First-principles data

wurtzite AlN with 25% Ca and 25% Hf on the cation sublattice, stress-free, one quasi-random Al24Ca12Hf12N48 cell by LDA → low-frequency dielectric constant for E ⊥ c, clamped cell 10.85, c-axis static dielectric constant, strain-clamped 15.57
Sc-doped wurtzite GaN with Sc on 50% of cation sites, (0001) film at -2% biaxial strain, one quasi-random Ga24Sc24N48 cell by PBEsol (remark: not checked against measurements) → low-frequency dielectric constant for E ⊥ c, clamped cell 11.42, c-axis static dielectric constant, strain-clamped 14.23
wurtzite Zn₀.₆₇Mg₀.₃₃O:La with 8.33% cation-site substitution and 4.17% of cation sites vacant for charge compensation, stress-free, one quasi-random Zn26Mg16La4O48 cell by LDA (remark: not checked against measurements) → low-frequency dielectric constant for E ⊥ c, clamped cell 10.65, c-axis static dielectric constant, strain-clamped 11.64
wurtzite AlN:Hf with 6.25% cation-site substitution and 2.08% of cation sites vacant for charge compensation, (0001) film at -1% biaxial strain, one quasi-random Al44Hf3N48 cell by r²SCAN (remark: not checked against measurements) → low-frequency dielectric constant for E ⊥ c, clamped cell 8.15, c-axis static dielectric constant, strain-clamped 9.81
wurtzite Al0.67Sc0.33N with Zn on 8.33% of the cation sites and Hf on 8.33% of the cation sites, stress-free, one quasi-random Al24Sc16Hf4Zn4N48 cell by r2SCAN+rVV10 → low-frequency dielectric constant for E ⊥ c, clamped cell 10.12, c-axis static dielectric constant, strain-clamped 15.92
wurtzite AlN with 16.7% Be and 16.7% Ge on the cation sublattice, stress-free, one quasi-random Al32Be8Ge8N48 cell by PBEsol → low-frequency dielectric constant for E ⊥ c, clamped cell 9.22, c-axis static dielectric constant, strain-clamped 10.64
wurtzite AlN with 8.33% Mg and 8.33% Si on the cation sublattice, stress-free, one quasi-random Al40Mg4Si4N48 cell by PBEsol → low-frequency dielectric constant for E ⊥ c, clamped cell 8.47, c-axis static dielectric constant, strain-clamped 9.99
La-doped wurtzite Al₀.₇₅Sc₀.₂₅N with La on 12.5% of cation sites, stress-free, one quasi-random Al30Sc12La6N48 cell by LDA → low-frequency dielectric constant for E ⊥ c, clamped cell 12.29, c-axis static dielectric constant, strain-clamped 16.46